Calculated properties

Q: What does r2SCAN+rVV10 with HSE06 band edges give for a Re_W center in W2SeS3 (Pm, no. 6) (at (0.49, 0.5, 1.0) on the 1b Wyckoff position)?
A: The E(1+/0) - E_VBM is 1.00 eV and the donor ionization energy (1+/0) is 0.53 eV.

Q: What does DFT-HSE06 give for a Vac_Cu center in Al2CuAgSe4 (I-42m, no. 121)?
A: The acceptor ionization energy (0/1−) is 0.14 eV and the E_CBM - E(0/1−) is 1.60 eV.

Task: estimate the DFT-HSE06 result for a S_As center in Cs3AsS4 (Pnma, no. 62).
Answer: E(1+/0) - E_VBM 2.42 eV, donor ionization energy (1+/0) 1.05 eV, acceptor ionization energy (0/1−) 2.46 eV and E_CBM - E(0/1−) 1.02 eV

Task: estimate the r2SCAN with HSE06 band edges result for a Vac_Mg center in MgCa2O3 (P-3m1, no. 164).
Answer: E(1−/2−) - E_VBM 1.64 eV and E_CBM - E(1−/2−) 4.09 eV

Task: estimate the DFT-HSE06 result for a S_Sb center in Sb8Se3S9 (P-1, no. 2) (crystallographic site 2i, (x, y, z) = (0.36, 0.17, 0.47)).
Answer: E(1+/1−) - E_VBM 0.58 eV and E_CBM - E(1+/1−) 1.10 eV

Q: What does DFT-HSE06 give for S on B's site in SrB2S4 (P21/c) (site 4e at 0.27 0.73 0.82) (remark: further charges may be stable)?
A: The E(3+/2+) - E_VBM is 0.33 eV, the E_CBM - E(3+/2+) is 3.49 eV, the E(2+/1+) - E_VBM is 0.66 eV, the E_CBM - E(2+/1+) is 3.16 eV, the E(1+/0) - E_VBM is 0.85 eV and the donor ionization energy (1+/0) is 2.98 eV.

Task: estimate the r2SCAN+rVV10 with HSE06 band edges result for a Vac_In center in InSb2S4Cl (C2/m, no. 12) (remark: further charges may be stable).
Answer: E(3+/2+) - E_VBM 0.25 eV, E_CBM - E(3+/2+) 1.95 eV, E(2+/1+) - E_VBM 0.70 eV, E_CBM - E(2+/1+) 1.49 eV, E(1+/3−) - E_VBM 1.02 eV and E_CBM - E(1+/3−) 1.18 eV

Q: What does DFT-HSE06 give for a La_Sr center in Zn2SrAs2 (P-3m1, no. 164)?
A: The E(1+/0) - E_VBM is 1.14 eV and the donor ionization energy (1+/0) is 0.00 eV.

Task: estimate the r2SCAN with HSE06 band edges result for an Y_Ba center in orthorhombic BaF2.
Answer: E(1+/0) - E_VBM 8.23 eV, donor ionization energy (1+/0) 0.89 eV, acceptor ionization energy (0/1−) 8.40 eV and E_CBM - E(0/1−) 0.72 eV

Task: estimate the DD-RSH-CAM result for a Vac_F center in tetragonal LaOF (remark: further charges may be stable).
Answer: E(1+/0) - E_VBM 5.51 eV, donor ionization energy (1+/0) 2.55 eV, acceptor ionization energy (0/1−) 6.44 eV and E_CBM - E(0/1−) 1.62 eV

Q: What does r2SCAN with HSE06 band edges give for a Sn_Bi center in PdCuBiSe3 (P2_12_12_1, no. 19)?
A: The acceptor ionization energy (0/1−) is 0.01 eV and the E_CBM - E(0/1−) is 0.99 eV.

Task: estimate the r2SCAN with HSE06 band edges result for a Cu_i center in aragonite CaCO3 (Pnma, no. 62) (remark: further charges may be stable).
Answer: E(2+/1+) - E_VBM 1.38 eV, E_CBM - E(2+/1+) 4.83 eV, E(1+/1−) - E_VBM 5.29 eV and E_CBM - E(1+/1−) 0.92 eV

Q: What does DFT-HSE06 give for an Al_Mg center in Bi2MgBa2 (Cmc2_1, no. 36)?
A: The E(1+/0) - E_VBM is 0.95 eV and the donor ionization energy (1+/0) is 0.00 eV.

Task: estimate the r2SCAN+rVV10 with HSE06 band edges result for a N_Te center in SnZnCuAgTe4 (I-4, no. 82).
Answer: acceptor ionization energy (0/1−) 0.06 eV and E_CBM - E(0/1−) 0.38 eV

Q: What does r2SCAN with HSE06 band edges give for a Vac_S center in Cd2Cu2Ba2S5 (C2/m, no. 12) (2a position with (x, y, z) = (0, 0, 0)) (remark: further charges may be stable)?
A: The E(2+/0) - E_VBM is 0.93 eV, the E_CBM - E(2+/0) is 1.26 eV, the acceptor ionization energy (0/1−) is 2.13 eV and the E_CBM - E(0/1−) is 0.06 eV.

Q: What does DD-RSH-CAM give for Cl on O's site in PrBO3 (Pnma) (site 4c at 0.1 0.25 0.57) (remark: 4f levels left out)?
A: The E(1+/1−) - E_VBM is 5.63 eV and the E_CBM - E(1+/1−) is 2.39 eV.